Calculated properties

r²SCAN gives a (111)-oriented orthorhombic Co2AlB2 surface (space group Cmmm, orthorhombic) an E_vac − EF of 5.0 eV.

r²SCAN predicts that a (201)-oriented monoclinic Cu3TeS2 surface (space group C2/m, monoclinic) has an E_vac − EF of 5.6 eV.

r²SCAN predicts that a (20-1)-oriented monoclinic MgAg3Sn surface (space group P21/m, monoclinic) has an E_vac − EF of 4.2 eV.

r2SCAN+rVV10 gives a (10-1)-oriented monoclinic Ba3Zn2Sb4 surface (space group C2/m, monoclinic) an E_vac − EF of 3.6 eV.

r2SCAN+rVV10 gives a (0001)-oriented trigonal NdAl2Ge2 surface (space group P-3m1, trigonal) an E_vac − EF of 4.3 eV.

r²SCAN predicts that the (010) surface of Ti3CN2 (space group Immm) has an E_vac − EF of 3.1 eV.

r²SCAN predicts that a (103)-oriented orthorhombic TaMo7 surface (space group Immm, orthorhombic) has an E_vac − EF of 3.9 eV.

r²SCAN predicts that a (010)-oriented orthorhombic LiMgIn surface (space group Cmcm, orthorhombic) has an E_vac − EF of 3.6 eV.

r²SCAN predicts that a (001)-oriented K2NiF4-type Sr2RuO4 surface has an E_vac − EF of 2.4 eV.

r2SCAN+rVV10 predicts that the (001) surface of Na2HgPb (space group Cmcm) has an E_vac − EF of 3.4 eV.

r²SCAN predicts that a (10-10)-oriented hcp Dy surface (space group P63/mmc, hexagonal) has an E_vac − EF of 3.3 eV. When Dy (P63/mmc) is measured, the work function is 3.2 eV.

r²SCAN gives a (221)-oriented AuCu3-type YPd3 surface an E_vac − EF of 3.9 eV.

r²SCAN predicts that the (103) surface of Hf3C2N (space group Immm) has an E_vac − EF of 3.0 eV.

r2SCAN+rVV10 predicts that a (110)-oriented orthorhombic PrPd2Sn4 surface (space group Cmcm, orthorhombic) has an E_vac − EF of 4.4 eV.

r²SCAN predicts that a (310)-oriented tetragonal ZnZr8N4 surface (space group I4/m, tetragonal) has an E_vac − EF of 3.6 eV.

r²SCAN gives the (210) surface of AgCd (space group Pm-3m) an E_vac − EF of 4.1 eV.